Calculated properties

1. Cs2PtI6 (Fm-3m), +0.75% biaxial strain in the (111) plane: DFT-r2SCAN (remark: doubtful) hole effective mass (harmonic mean over directions) 0.940 mₑ